Calculated properties

[MS2] cubic SrHfO3 [Pm-3m, #221] (remark: doubtful: it includes the strain energy of another functional's geometry): energy relative to the P4/mbm phase = 18.22 meV atom⁻¹